Simulation summary

With r2SCAN+DMFT at 600 K with a fixed double counting, paramagnetic, we obtain for cubic MnReTa₂ in Fm-3m, cubic (double counting: fixed, bands: r2scan, kelvin: 600) a PM-state E_gap (DMFT) of 0.0 eV, a DMFT quasiparticle mass enhancement m*/m_b of 1.07, a DMFT Sommerfeld coefficient per mole of formula units of 2.9 mJ/(mol K²), a long-lived local magnetic moment (DMFT) of 0.00 μ_B and a maximum instantaneous local moment along a single axis (DMFT) of 1.70 μ_B.
With HSE06, we obtain for cubic AlLiMo₄O₈ in F-43m, cubic a calculated lowest direct bandgap of 2.76 eV, a density ρ of 6.19 g/cm3 and an energy relative to the most stable decomposition products of 58 meV atom⁻¹.
With r²SCAN, we obtain for cubic KO₃Tc in Pm-3m, cubic a formation energy per atom of -1.80 eV per atom.
With r2SCAN+rVV10, we obtain for rhombohedral Al₂MgSe₄ in R-3m, rhombohedral a net spin moment of 0.00 μB per atom.
Calculations on orthorhombic Mo₅Si₂ in Pmmm, orthorhombic with r²SCAN yield a formation energy per atom of -0.26 eV per atom.
Calculations on Ba3CdZnSc2As2O5 in I-4m2 with r²SCAN yield a formation energy per atom of -2.52 eV per atom.
With r²SCAN, we obtain for monoclinic Ni₃O₈P₂ in P2₁/c, monoclinic a bulk modulus of 92 GPa.
With r2SCAN+U, we obtain for triclinic GeNiO₅Ti in P-1, triclinic a formation energy per atom of -2.21 eV per atom.
With r²SCAN, we obtain for ScSi2O6 in P-1 a volume of 12.1 Å3/atom.
Calculations on YTiN in P4/nmm with r²SCAN yield a formation energy per atom of -1.27 eV per atom.
Calculations on Na4Sn2OsVO12 in P-1 with r²SCAN yield a density ρ of 5.67 g/cm3, an energy relative to the most stable decomposition products of 123 meV atom⁻¹ and a cohesive energy of 4.67 eV per atom.
With r²SCAN, we obtain for a (112)-oriented tetragonal Fe₂Ge₇Ru surface in I4/mmm, tetragonal an E_vac − E_F of 4.52 eV.